Cs$_{2}$TeCl$_{4}$Br$_{2}$ in I4/mmm was studied in PBEsol, where its mean electron effective mass equals 0.52 m_e.
KRbCdFCl$_{3}$ in Imm2 was studied in r2SCAN, where its mean electron effective mass equals 0.48 m_e.